Computed values

| crystal | symmetry | system | functional | remark | substitution energy [eV] |
|---|---|---|---|---|---|
| intermetallic Rh7Ga | Fm-3m | Sn replacing Ga, 1 of 4 replaced | MACE-MPA-0 (machine-learned potential) | - | 0.24 |
| Pu2O2S (plutonium(III) oxysulfide) | P-3m1 | P replacing S, 1 of 6 replaced | BEEF-vdW | doubtful: it includes the strain energy of another functional's geometry | 1.61 |
| HfP2S6 | Fdd2 | Si replacing P, 1 of 8 replaced | SevenNet-0 (machine-learned potential) | - | -0.52 |
| barium cobalt oxide (Ba5Co5O14) | P-3m1 | C replacing O (site 1 of 3), 1 of 14 replaced | mBEEF | doubtful: it includes the strain energy of another functional's geometry | 6.42 |
| intermetallic PtAg3 | Pm-3m | Cu replacing Pt, 1 of 8 replaced | GGA-PBEsol | - | 0.10 |
| sodium lithium beryllium phosphide (NaLiBe2P2) | P-3m1 | Au replacing Be, 1 of 8 replaced | rVV10 | doubtful: it includes the strain energy of another functional's geometry | 1.36 |
| BaY2S3 | P-3m1 | Ta substituting for Y, 1 in 8 | r²SCAN | - | 4.41 |
| Zn2SnSe4 | I-4 | V substituting for Sn, 1 in 5 | r²SCAN+rVV10 | - | -0.27 |
| NbS | P3m1 | V substituting for Nb, 1 in 18 | PET-MAD-S 1.6 (machine-learned potential) | - | 0.43 |
| Cd2HgSe2Te | Cm | Cl substituting for Se (next to 2 Cd and 2 Hg), 1 in 12 | vdW-DF2 | doubtful: it includes the strain energy of another functional's geometry | -0.83 |
| D03 Cu3Al | - | Pb replacing Al, 1 of 8 replaced | r²SCAN+SOC | doubtful: it includes the strain energy of another functional's geometry | 2.28 |
| intermetallic Sr2RhPd3In4 | C222 | Cd replacing In (site 2 of 3), 1 of 12 replaced | GGA-PBEsol | - | 0.37 |
| Y2ZnAl | Amm2 | Sn substituting for Zn, 1 in 6 | r²SCAN+SOC | doubtful: it includes the strain energy of another functional's geometry | -0.99 |
| pyrite-type PtP2 | Pa-3 | Ni substituting for Pt, 1 in 8 | SCAN | doubtful: it includes the strain energy of another functional's geometry | 1.65 |
| copper tantalum niobium selenide (Cu6TaNbSe8) | I-4m2 | P replacing Se (next to 3 Cu and 1 Ta), 1 of 16 replaced | GGA-PBEsol | - | 1.41 |
| intermetallic Y2PdGa | P4/mmm | Si replacing Ga, 1 of 8 replaced | HSE06 | - | 0.03 |
| calcium metagermanate perovskite | Pnma | Sn replacing Ge, 1 of 8 replaced | HSE06 | - | 0.38 |
| Mg3PtAl3Ge2 | P-62m | Pb substituting for Ge, 1 in 6 | PET-OMat-S (machine-learned potential) | - | 1.09 |
| magnesium molybdenum nitride (MgMoN2) | P6_3/mmc | Pt replacing Mg, 1 of 8 replaced | optB88-vdW | doubtful: it includes the strain energy of another functional's geometry | 6.15 |
| Ta2NbCN2 | P3m1 | W replacing Nb, 1 of 4 replaced | r²SCAN+SOC | - | 0.63 |
| calcium magnesium copper silicide (Ca2MgCu4Si3) | P-4m2 | Bi replacing Si (4-fold site), 1 of 12 replaced | LDA | doubtful: it includes the strain energy of another functional's geometry | 0.32 |
| Pb8Sn2S5Se5 | P-1 | Ga replacing Sn, 1 of 4 replaced | GGA-PBEsol | doubtful | 0.59 |
| CsCl-type cobalt monosilicide | Pm-3m | Fe replacing Si, 1 of 16 replaced | PET-OMat-S (machine-learned potential) | - | -0.01 |
| body-centered cubic vanadium | - | substitutional Co, 1 of 32 replaced | PET-OMat-S (machine-learned potential) | - | -0.83 |